r²SCAN+U run on kalsilite-type FeKO₄Si finished: largest site-resolved magnetic moment = 3.81 μ_B, μ0M = 0.00 T, energy by which FM order is favored over the best competing order = -9 meV per magnetic atom